| compound | case | method | remark | result |
|---|---|---|---|---|
| a single Mn adatom on Re(0001) | - | RPBE | the same calculation in r2SCAN+rVV10 missed its lab check on metal adatoms | adsorption energy relative to the free atom (negative = bound) -2.905 eV |
| silanol-terminated α-quartz SiO2(0001) slab (geminal SiOH: 9.7 nm⁻²) | C atom (in C6H20AlN3; bonded to 3 H and N; C-N 1.48 Å; one of 5 alike) of reacted Al(NMe2)3 (turned into C6H20AlN3 (with H2 from the slab, on O)), adsorbed at a surface density of 0.70 × 10¹⁴ per cm² | HSE06 ΔSCF on r²SCAN+rVV10 geometries | its lab check passed, but had no case like this; other products may be lower | C 1s core-level binding energy (CLBE, from the surface's pre-adsorption vacuum level, aligned to one measured peak) 292.32 eV |